Calculated properties

formula; space group; theory; real relative permittivity (n² − k²) at 633 nm; imaginary part of the dielectric function at 633 nm
PdSnSe2; Pmn21; r²SCAN; 7.4; 19
Zn₅GaAl₆; C2/m; r²SCAN; -30; 38
LaPt₂Au₁₀; Fmmm; r²SCAN; -4.3; 19
Sc₄Sb₃As; Cmmm; r²SCAN; 7.4; 14
Ba2Pd2Zn3; C2/m; r²SCAN; -7.3; 13
La₂YCu₆; P6/mmm; r²SCAN; -13; 7.4
Hf2ZrSi2; P4/mbm; r²SCAN; 3.5; 19
La₃Ga₈Al₃; Immm; r²SCAN; -9.2; 28
Zr₃CoZn; C2/m; r²SCAN; -6.6; 24
Nb₄InGaB₂; P6̄m2; r²SCAN; 8.1; 16
CaPt₂Si₂; I4/mmm; r²SCAN; -6.7; 11
YNiRuSi₂; I4̄m2; r²SCAN; -5.7; 18
CrCoPt₂; I4/mmm; r²SCAN; -9.9; 29
La₃Cu₄Si₄; Immm; r²SCAN; 9.1; 19
ZrBeHg; Cmcm; r²SCAN; 8.5; 40
Mg₂IrAg; Fm3̄m; r²SCAN; -13; 14
YAuSi; Pmmm; r²SCAN; 1.4; 14
YAu₄Zn₂Al; R3̄m; r²SCAN; -12; 15
Zr₁₀Si₃Sb₃; P6̄2m; r²SCAN; 1.0; 18
PuNi3-type YNi₃; -; r²SCAN; -6.4; 23
Sc₄GaCBi; Cmcm; r²SCAN; 2.7; 14
SrMg₉Ir₂; I4₁/amd; r²SCAN; -9.0; 17
LaPt2Au4; I4/mmm; r²SCAN; -5.1; 15
Ca₂NiGa; R3m; r2SCAN+rVV10; -6.5; 8.0
Fe₂Rh₃Pt₂; Cmmm; r²SCAN; -19; 31
BaSn₃As₃; R3̄; r2SCAN+rVV10; 12; 5.1
Zr₅Sb₃N; P6₃/mcm; r²SCAN; 0.75; 19
LaCuAs₂; Fmm2; r²SCAN; 12; 14
LaNiCuAl₂; P4/nmm; r²SCAN; -5.6; 13
CaHfRh₂; P4/mmm; r²SCAN; -3.2; 11
BaAu₂In₂; I4/mmm; r²SCAN; -10; 16
Sc2Ag; I4/mmm; r²SCAN; -0.62; 16